Calculated properties

Calculations on Hg5As2I4 (P21) with r2SCAN+rVV10 yield a hole effective mass in the heaviest direction of 7.22 m_e, a vertical energy spacing from the valence band edge to the next band below of 0.09 eV, a closest approach in energy of the next band to the lowest conduction band in the vicinity of the CBM of 1.45 eV, a closest approach in energy of the top valence band to the next lower band around the VBM of 0.00 eV, an absolute CBM offset between spin channels of 0.00 eV and an abs(Ev↑ − Ev↓) of 0.00 eV. Calculations on ThNiCH (Pmmm) with PBEsol yield a ρ of 10.13 g/cm³ and a total DOS at the Fermi energy of 0.47 per eV per atom. Calculations on LaBiHI2 (P-3m1) with r²SCAN yield a computed energy band gap of 0.82 eV. With PBE, we obtain for LiRhBeAl (F-43m) a volume per atom of 12.2 Å³ per atom.